LAK on r2SCAN geometries gives an In atom (bonded to 6 O; 3.77 Å from the defect) at interstitial H (charge +1; as a hydroxyl; nearest metals Ga at 2.4 Å, In at 2.6 Å, Ga at 2.7 Å, Ga at 2.7 Å and In at 3.2 Å) in amorphous In-Ga-Zn oxide (In:Ga:Zn = 3:2:1) (remark: such values missed their lab check, which had only other elements; a learned potential made the glass) a quadrupole coupling C_Q of ¹¹⁵In of -259 MHz.
HSE06 + transition-state theory with a kT/h prefactor predicts that an O vacancy near the interface of SiO2 on 4H-SiC, polar (0001)/(000-1) faces (3.5 Å into the amorphous SiO2 from interface 1, the Si face, (0001), of 4H-SiC against SiO2, total charge +1, reaction: Si-H-Si → Si-Si + H on a nearby anion) (remark: one path at one site in one model; not checked against measurements) has a log10 of the zero-point-corrected forward rate per second (at 125 °C) of -18.6 and a log10 of the zero-point-corrected forward rate per second (at 400 °C) of -5.5.